First-principles data

compound; symmetry; functional; remark; SiS2–SiTe2 mixing energy (Ibam endmembers as reference) [meV/atom]
Si2TeS3; Cm, no. 8; r2SCAN+D3(BJ); doubtful: the cell and its end members may not have kept one structure; 26.57